{"formula": "Sr3RuC4", "sg": "C2/m", "case": "(010) surface, 9.4 Å film", "xc": "r²SCAN+SOC", "mean density of states in a window of roughly ±0.2 eV centred on EF [states/eV per atom]": 0.620}
{"formula": "La₂Cu₃Ga₆", "sg": "P31m", "xc": "GGA-PBEsol", "mean density of states in a window of roughly ±0.4 eV centred on EF [states/eV per atom]": 0.535}
{"formula": "Cu₇P", "sg": "Fm-3m", "case": "neutral Cu-on-P antisite, periodic cell with 32 atoms", "xc": "HSE", "mean density of states in a window of roughly ±0.4 eV centred on EF [states/eV per atom]": 0.207}
{"formula": "Ni3Si", "sg": "P63/mmc", "case": "Al substituting for Ni, 1 in 18", "xc": "r²SCAN", "substitution energy E_sub [eV]": -0.53}